Calculations on the cubic potassium zinc fluoride (100)/tetragonal barium orthostannate (001) interface with r²SCAN+rVV10 with HSE06 band edges yield a valence band offset ΔEv (positive if lower in the substrate) of -2.01 eV and a conduction band offset ΔEc (positive if lower in the substrate) of -0.0511 eV.
Calculations on the orthorhombic strontium zirconate (101)/t-HfO2(001) interface with r²SCAN+rVV10 with HSE06 band edges yield a valence band offset ΔEv (positive if lower in the substrate) of 1.33 eV and a conduction band offset ΔEc (positive if lower in the substrate) of 0.329 eV.
Calculations on the cubic silicon(100)/eulytine-type bismuth germanate (100) interface, lattice match 2 with r²SCAN+rVV10 with HSE06 band edges yield a valence band offset ΔEv (positive if lower in the substrate) of 2.40 eV and a conduction band offset ΔEc (positive if lower in the substrate) of -1.07 eV.
Calculations on Fd-3m Lu2Ti2O7(110) on F-43m InP(110) with r²SCAN+rVV10 with HSE06 band edges yield a valence band offset ΔEv (positive if lower in the substrate) of -2.33 eV and a conduction band offset ΔEc (positive if lower in the substrate) of 0.564 eV.
With r²SCAN+rVV10 with HSE06 band edges, we obtain for the cubic perovskite rubidium calcium fluoride (100)/orthorhombic Ba2PdF6(100) interface a valence band offset ΔEv (positive if lower in the substrate) of -3.30 eV and a conduction band offset ΔEc (positive if lower in the substrate) of 1.39 eV.
Calculations on the cubic zirconia(111)/hexagonal cadmium selenide (10-10) interface with r²SCAN+rVV10 with HSE06 band edges yield a valence band offset ΔEv (positive if lower in the substrate) of -2.09 eV and a conduction band offset ΔEc (positive if lower in the substrate) of 1.45 eV.
With r²SCAN+rVV10 with HSE06 band edges, we obtain for Pmc21 AlGaN2(110) [wurtzite (10-10)] on I41/amd YVO4(110), fit 2 a valence band offset ΔEv (positive if lower in the substrate) of 2.40 eV and a conduction band offset ΔEc (positive if lower in the substrate) of 2.33 eV.
With r²SCAN+rVV10 with HSE06 band edges, we obtain for the rhombohedral RbHoSe2(10-11)/cubic silicon(100) interface (remark: 4f levels left out) a valence band offset ΔEv (positive if lower in the substrate) of -1.12 eV and a conduction band offset ΔEc (positive if lower in the substrate) of 0.332 eV.